DFT results

the reaction Ir(EtCp)(cod)* → Ir(cyclo[C(CHCH3)CHCHCHCH])(cod)* + H* on Ir(211) precovered with 5.5 H per nm² (1.82 nm² cell, cod: 1,5-cyclooctadiene) was studied in optB88-vdW//rev-vdW-DF2 (remark: the same calculation in rev-vdW-DF2 missed its lab check on clean surfaces' barriers; the clean surface was searched harder than the layer), where its difference in gas-referenced transition-state energy between the covered and clean surfaces (covered − clean) equals 1.38 eV.
the reaction Ru(CH3)Cp(CO)2* → Ru(CH3)(CO)2* + (Cp)* on Ru(0001) precovered with 10.1 O per nm² (1.59 nm² surface supercell) was studied in optB88-vdW//rev-vdW-DF2 (remark: the same calculation in rev-vdW-DF2 missed its lab check on clean surfaces' barriers; DFT didn't follow the whole path; the clean surface's value is doubtful; it binds differently on the clean surface), where its difference in gas-referenced transition-state energy between the covered and clean surfaces (covered − clean) equals 2.65 eV.
Within optB88-vdW//rev-vdW-DF2, the reaction HI* → H* + I* on Mo(110) precovered with 1.8 CH2CHCHCH2 per nm² (1.12 nm² cell) (remark: the same calculation in rev-vdW-DF2 missed its lab check on clean surfaces' barriers; the layer has a lower arrangement that the search missed; the clean surface was searched harder than the layer; the saddle is mainly another motion than the bond's breaking; the clean surface's value is doubtful) is found to have a difference in gas-referenced transition-state energy between the covered and clean surfaces (covered − clean) of 0.14 eV.